{"formula": "wurtzite AlP", "case": "(10-10) face, 16.6 Å film", "xc": "PBE+D3(BJ)", "electron affinity [eV]": 3.73}
{"formula": "Au3In2GaSb2", "sg": "Pmm2, orthorhombic", "xc": "GGA-PBEsol", "density of states within about 0.4 eV of the Fermi level [states/eV per atom]": 0.398}
{"formula": "ordered WGe0.5Si1.5", "sg": "P2/m, monoclinic", "case": "neutral Ge-on-Si antisite (next to 1 Ge, 4 Si and 5 W), 24-atom cell, from the pure elements", "xc": "SevenNet-0 (machine-learned potential)", "defect formation energy [eV]": 0.70}
{"formula": "GeSiN2O", "sg": "P2_1, monoclinic", "case": "(100) face, 9.6 Å film", "xc": "PBE0@PBE", "electron affinity [eV]": 3.08}
{"formula": "YNi2Si2", "sg": "I4/mmm, tetragonal", "case": "(100) face, 3.9 Å film", "xc": "GGA-PBE", "remark": "doubtful: it includes the strain energy of another functional's geometry", "surface energy [J/m2]": 1.75}
{"formula": "WTeO6", "sg": "R-3", "case": "(10-10) surface, 5.9 Å film", "xc": "HSEsol", "calculated smallest direct gap [eV]": 3.479}
{"formula": "4H-SnS2", "sg": "P6_3mc, hexagonal", "case": "atomically thin sheet, 2 layers", "xc": "LDA (VWN)", "calculated smallest direct gap [eV]": 1.482, "observed": "bulk SnS2 (CdI2 type (C6), P-3m1): smallest direct gap = 2.88 eV (direct transition, optical absorption)"}
{"formula": "LaCu2Si2", "sg": "I4/mmm, tetragonal", "case": "(100) face, 6.2 Å film", "xc": "GGA-PBE", "work function [eV]": 3.86}
{"formula": "Mg2ZnO3", "sg": "P-3m1, trigonal", "case": "Sb-on-Zn substitution, 1 in 6", "xc": "r2SCAN+D3(BJ)-ATM", "remark": "doubtful: it includes the strain energy of another functional's geometry", "substitution energy [eV]": 4.18}
{"formula": "Ga2Se3", "sg": "P6_122, hexagonal", "case": "(0001) face, 16.0 Å film", "xc": "GGA-PBEsol", "surface energy [J/m2]": 0.10}
{"formula": "W4Cr", "sg": "R-3m", "case": "(0001) surface, 13.5 Å film", "xc": "GGA-PBE", "density of states within about 0.2 eV of the Fermi level [states/eV per atom]": 0.710}
{"formula": "Cd2ZnTe3", "sg": "Imm2", "case": "(100) surface, 6.7 Å film", "xc": "GGA-PBEsol", "ionization energy [eV]": 5.23}
{"formula": "ZrTiSe3Te", "sg": "Pm", "xc": "PBE+D3(BJ)", "calculated band gap [eV]": 0.00}
{"formula": "Ti", "case": "(001)-oriented film, about 12 Å thick, with Ag for the outermost Ti", "xc": "GGA-PBEsol", "work function [eV]": 3.81}
{"formula": "Ga2AlNAs2", "sg": "Imm2, orthorhombic", "case": "Ge-on-As substitution (next to 4 Ga), 1 in 10", "xc": "GGA-PBE", "substitution energy [eV]": 1.05}
{"formula": "TaNbP2", "sg": "Cm", "case": "(010) surface, 6.7 Å film", "xc": "GGA-PBE", "work function [eV]": 4.78}